Within DFT (PBEsol), the band of the O-H stretch of OH bonded to Si (the lower in wavenumber of 2 such; one mode per cell) at the reacting site after the step O-SiMe3* + Si2Cl6 → O-Si(SiCl3)Cl2* + SiMe3Cl (earlier: SiMe3(NMe2) binds at O-H and loses NMe2 as HNMe2; SiCl3 = trichlorosilyl) on α-cristobalite SiO2(101) with a single-silanol density of 4.9 nm⁻² (1.6 nm² supercell) (remark: not checked against measurements; the product may have lower forms; rough, from few k-points) is found to have an infrared band strength per cell, summed over the two in-plane axes of 200 km/mol.